Computed values

| compound | symmetry | system | theory | remark | result |
|---|---|---|---|---|---|
| Hg4Se2TeS | P3m1 | 1 + 1 superlattice | Stillinger-Weber (force field) | - | elastic constant C44 16.50 GPa |
| MoS$_{2}$ | - | 2D form, parallel bilayer, S-on-S stacking | hybrid DFT (HSE06) | - | ionization energy 6.16 eV |
| WMoP2As2 | Cm | - | DFT (PBEsol) | - | volume 15.6 Å³/atom |
| ZrSSe | - | 2D form, two monolayers stacked with a 180° twist, sulfur above sulfur | PBE+D3(BJ) | - | electron affinity 5.21 eV |
| Sn$_{2}$ZnMgO$_{6}$ | Pm | superlattice period 1 + 1 | DFT (PBEsol) | - | hole mass (harmonic mean over directions) 2.485 m_e |
| Ga4Sb3As | Cm | - | DFT (PBEsol) | doubtful: it includes the strain energy of another functional's geometry | energy of formation -0.13 eV/atom |
| HCdOBr | P6$_{3}$mc | - | HSE06@PBE | - | calculated band gap 2.78 eV |
| SnAgPdNi | P4/nmm | superlattice period 1 + 1 | DFT (PBEsol) | - | volume 15.2 Å³/atom |
| Cs2HgPbF6 | P4/mmm | 1 + 1 superlattice | DFT (PBE) | - | calculated band gap 0.56 eV |
| WNbSe$_{2}$S$_{2}$ | P3m1 | superlattice period 2 + 2 | GFN1-xTB (tight binding) | - | density of states within about 0.4 eV of the Fermi level 0.522 states/eV per atom; highest zone-centre vibration of the computed cell 408.2 cm⁻¹ |
| ScSbTe$_{3}$ | - | 2D form, bilayer, parallel stacking, Te over Sb | PBE+D3(BJ) | doubtful | electron affinity 3.36 eV |
| Pd$_{2}$SiGe | Pmc2$_{1}$ | superlattice period 1 + 1 | DFT (PBE) | - | density 8.224 g/cm³; mean distance to the nearest neighbour 2.485 Å; lattice constant a 3.501 Å; lattice constant b 6.275 Å; lattice constant c 5.763 Å; mean distance from Ge to its 8 nearest neighbours 2.654 Å |
| CsCl-type LiMg | - | - | DFT (PBEsol) | - | volume 19.8 Å³/atom |
| BiSbSe$_{2}$Te | - | 2D form | hybrid DFT (HSE06) | doubtful | electron affinity 4.67 eV |
| rhombohedral BaSrMnWO₆ | R3̄m, no. 166 | superlattice period 2 + 2 | DFT (PBEsol) | - | largest spin moment on one atom 4.134 μB |
| WTiO$_{4}$ | Cmmm | superlattice period 1 + 1 | PBE+D3(BJ)-ATM | - | volume 10.9 Å³/atom |